{"formula": "ordered W0.5Mo0.5O3", "sg": "P2_1, #4", "case": "+1.5% uniaxial strain parallel to [100]", "xc": "SevenNet-0 (machine-learned potential)", "V/N [Å^3/atom]": 14.5}